Computed values

Crystal, Case, Functional, Remark, Transition-state energy (relative to the separated reactants) [eV], Reaction energy (from the separated reactants to the adsorbed products) [eV], Reaction energy (from the separated reactants to the separated products) [eV]
amorphous SiO2 with 4.1 OH per nm², "reaction O-[C4H12NSi]* + Hf(OtBu)4 → O-Hf(OtBu)3* + [C4H12NSi]OtBu (Hf(OtBu)4 = tetrakis(tert-butoxo)hafnium) at a full inhibitor layer of bis(dimethylamino)dimethylsilane (bound by SiMe2(NMe2)2 + H* → SiC4H12N* + C2H7N; 2.1 per nm²), 1.45 nm² cell", HSE06-D3(BJ)//r2SCAN+rVV10, not checked against measurements; one patch of a glass that a learned potential made; the slab has a lower form, 2.20, 1.58, 0.23